DFT results

When MgZrRuGa (F-43m) is calculated with DFT (PBEsol), the lattice constant a is 6.427 Å, the density is 7.163 g/cm³ and the mean distance to the nearest neighbour is 2.783 Å.
When a 2D sheet of SnGeBi$_4$Se$_8$ is calculated with DFT (r2SCAN), the lattice constant a is 4.106 Å, the lattice constant b is 7.111 Å, the mean distance to the nearest neighbour is 2.825 Å, the height between the outermost atoms is 10.95 Å, the shortest distance from Bi to its first shell of neighbours is 2.842 Å and the longest distance from Bi to its first shell of neighbours is 3.090 Å.